RPBE//rev-vdW-DF2 run on Si2H6(ad) + F(ad) → SiH3SiH2(ad) + HF(ad) on PtSi(011) (Si termination, b < a < c) (remark: not checked against measurements) finished: reaction energy (each species adsorbed separately) = 0.80 eV
HSE06 on r²SCAN geometries run on amorphous InGaZnO4 of low density (5.24 g/cm³), O atom (bonded to 1 In and 2 Ga; to 2 In and 2 Ga without the defect; 2.70 Å from the defect) at interstitial H (charge -1; as H on metal; nearest metals In at 1.9 Å, In at 2.1 Å, Ga at 3.1 Å, Ga at 3.1 Å and Zn at 3.4 Å) (remark: such values missed their lab check; a learned potential made the glass; usually not the lowest form at this charge; the sign means little, as η is near 1) finished: quadrupole coupling C_Q of ¹⁷O = 3.94 MHz
ωB97M-V//ωB97X-D3(BJ) run on ion-pair production in the gas phase (e + WOCl4(C2H4) → C2H4⁺ + WOCl4⁻ + e) (remark: not checked against measurements) finished: thermochemical threshold energy at 0 K = 6.67 eV
hybrid DFT (HSE06) run on complex of one oxygen vacancy and 2 chlorine atoms near the a-Al2O3/a-InGaZnO4 interface, at a depth of 0.2 Å in amorphous InGaZnO4 from interface 1 (remark: one site in one model; this method missed its lab check) finished: isotropic O-17 hyperfine coupling of the atom with the most spin (charge state +1) = -90.4 MHz